DFT results

We ran DFT (r2SCAN) on neutral Au on the In site in ordered TiPdAuIn0.5Al0.5 (P-4m2) (32-atom supercell, referenced to the pure elements) and found that its formation energy is 0.33 eV.
When neutral vanadium on the Pt site (site 5 of 5) in VMoPt14 intermetallic (P4/mmm) (32-atom supercell, referenced to the pure elements) is calculated with DFT (PBEsol), the formation energy is -1.29 eV.